Computed values

Bi1 Cl1 F6 Rb1 [P-1, triclinic] | r2SCAN | enthalpy of formation -2.13 eV atom⁻¹
B2 Nd1 Pb1 Rh6 [Fm-3m, cubic] | r2SCAN | enthalpy of formation -0.47 eV atom⁻¹
Br3 Li6 N1 [Fm-3m, cubic] | r²SCAN+rVV10 | enthalpy of formation -1.18 eV atom⁻¹
C1 Mn2 [Pnnm, orthorhombic] | r2SCAN | enthalpy of formation -0.08 eV atom⁻¹